Calculated properties

Y2CaSe4 [Fd-3m]
functional: PBE
CBM effective mass: 0.51 m_0

ordered Hf0.25Ti0.75 [P4/mmm], +4.5% shear deformation between [110] and [001]
functional: PBE
remark: without LO-TO splitting
highest Γ-point phonon frequency: 220 cm-1

ZrSnS4 [P3m1], lattice parameters set to TiSnS4 values
functional: HSE06
calculated Eg: 1.4 eV

TaNbO5 [Pmn21]
functional: PBEsol
average volume per atom: 14 A^3/atom

Sn3S4Se2, 2D form, in-plane uniaxial ε = -0.75%, ⊥ shortest lattice translation
functional: PBEsol
E_vac − E_CBM: 5.2 eV

GeSi5 [C2/m]
functional: PBEsol
remark: doubtful: the gap is so narrow that the bands may be inverted
hole effective mass (harmonic mean over directions): 0.215 m_0

ordered Ta0.5Nb0.5Bi [Imm2]
functional: PBEsol
remark: without LO-TO splitting
highest Γ-point phonon frequency: 215 cm-1

NaYZr2O6 [Amm2], started as Amm2
functional: HSE06@PBE
calculated Eg: 4.9 eV

HgNb2 [P63/mmc], lattice parameters set to MgNb2 values
functional: r2SCAN+rVV10
density of states within about 0.2 eV of the Fermi energy: 0.510 states/eV per atom

PdNiIn [P4/nmm]
functional: BLYP
density of states within about 0.2 eV of the Fermi energy: 0.545 states/eV per atom

Cr2MoN3 [P-62c]
functional: r2SCAN
remark: doubtful
density of states within about 0.4 eV of the Fermi energy: 0.400 states/eV per atom
degree of spin polarisation around EF: 80.40 %
highest spin magnetic moment among all atomic sites: 2.187 μ_B

InGaAl2O6 [R3]
functional: optB88-vdW
hole effective mass (harmonic mean over directions): 1.809 m_0